Calculated properties

Zr-Cu-Ga compound ZrCu₆Ga₆ (C2/m, #12), neutral vacant Ga site (site 2 of 3), 26-atom cell, μ_i = μ_i(pure element) by HSE06 hybrid DFT (remark: doubtful: it includes the strain energy of another functional's geometry) -> E_f 1.54 eV
magnesium mercury zinc telluride (MgHgZn₄Te₆) (Cm, #8), neutral interstitial Hg, 36-atom cell, μ_i = μ_i(pure element) by AM05 (remark: doubtful: it includes the strain energy of another functional's geometry) -> E_f 1.22 eV
Sr-Zn-Ga compound Sr₂Zn₃Ga₅ (P4̄m2, #115), neutral vacant Zn site (5-fold site), 30-atom cell, μ_i = μ_i(pure element) by DFT-LDA (remark: doubtful: it includes the strain energy of another functional's geometry) -> E_f 1.44 eV
LaAg3Zn2 (P6/mmm), neutral Ag vacancy, 36-atom cell, from the pure elements by DFT (PBEsol) -> E_f 1.11 eV
tantalum iridium silicide (TaIrSi) (Pnma, #62), neutral vacant Ir site, 24-atom cell, μ_i = μ_i(pure element) by SCAN+rVV10 (remark: doubtful: it includes the strain energy of another functional's geometry) -> E_f 3.27 eV
HgAcO₆I (P312, #149), neutral Cu interstitial, 27-atom cell, μ_i = μ_i(pure element) by mBEEF (remark: doubtful: it includes the strain energy of another functional's geometry) -> E_f 2.57 eV
ZrTa2Ir9 (P4/mmm), neutral Ir vacancy (site 2 of 4), 24-atom cell, from the pure elements by r2SCAN meta-GGA -> E_f 3.40 eV
V-Ir-Al compound V₃Ir₄Al₈ (Pm3̄m, #221), neutral vacant vanadium site, 30-atom cell, μ_i = μ_i(pure element) by PET-OMat-S (machine-learned potential) -> E_f 0.04 eV
Ga₆P₂AsSb₃ (P1, #1), neutral vacant Ga site (site 1 of 6), 24-atom cell, μ_i = μ_i(pure element) by OFR2 (remark: doubtful: it includes the strain energy of another functional's geometry) -> E_f 2.93 eV
V3N2 (R-3c), neutral V vacancy, 40-atom cell, V-rich by HSE06 hybrid DFT (remark: doubtful: it includes the strain energy of another functional's geometry) -> E_f 2.32 eV
WFeO₄Cl (P4/nmm, #129), neutral interstitial Cl, 28-atom cell, μ_i = μ_i(pure element) by rVV10 (remark: not the ground state) -> E_f 1.44 eV
Tl2Cu2GeTe4 (Fmm2), neutral Ge-on-Tl antisite, 36-atom cell, from the pure elements by SOGGA (remark: doubtful: it includes the strain energy of another functional's geometry) -> E_f 1.05 eV
ScZnGaAl (Pmmm), neutral Sc-on-Al antisite, 32-atom cell, from the pure elements by HSE06 hybrid DFT (remark: doubtful: it includes the strain energy of another functional's geometry) -> E_f 0.69 eV
La2AgAl7 (P-4m2), neutral Al interstitial, 30-atom cell, from the pure elements by DFT (PBEsol) -> E_f 2.64 eV
Mg-Ga-Sn compound Mg₁₄GaSn (Amm2, #38), neutral interstitial Mg, 32-atom cell, μ_i = μ_i(pure element) by HSE06 hybrid DFT (remark: doubtful: it includes the strain energy of another functional's geometry) -> E_f 1.49 eV
Ga₄PAsSb₂ (Pmm2, #25), neutral As on the Ga site (next to 2 P and 2 Sb), 32-atom cell, μ_i = μ_i(pure element) by r2SCAN meta-GGA -> E_f 1.63 eV